DFT results

formula, case, functional, remark, result
O2* → 2 O* on O-precovered Ir(111) (9.7 O/nm²), 1.03 nm² cell, harmonic transition-state theory on RPBE//rev-vdW-DF2, "the barrier may be too high, as the path starts above the reactants' lowest state; the layer rearranges into a higher form than its reference, and a lower one may exist; the search may have missed a lower arrangement of the layer", "log10 of the backward rate constant in s⁻¹ (300 °C, per site at unit coverages) 2.5"
gas-phase dissociation SiH2(iBu)⁺ → SiH2 + iBu⁺ (rearranged), -, ωB97M-V//ωB97X-D3(BJ), not checked against measurements, dissociation energy at 0 K 2.25 eV
one Pt atom on free-standing monolayer 1H-MoSe2 with one Mo vacancy, -, rev-vdW-DF2 on r2SCAN+rVV10 geometries, not checked against measurements; leaving the opening costs more, barrier to pass through the sheet from where it lands 0.14 eV
Ta-terminated rock-salt TaN(111) / Si-terminated fluorite CoSi2(111) junction, "listed from the bottom up, matched at 13:9 surface cells, strained by up to 0.3%, each crystal's close-packed rows turned from the last one's by 14°", r2SCAN + Landauer transport, this method missed its lab check on sharp joins of pure metals; an idealized interface, specific resistance 2.06 fΩ m²; mean electron reflection probability (incident from the lower TaN) 79.8 %; mean electron reflection probability (incident from the upper CoSi2) 59.3 %; Landauer conductance per area 0.3383 ×10¹⁵ S/m²